[r²SCAN] AgZnGaSe3 (#20): formation energy from the elements = -0.63 eV per atom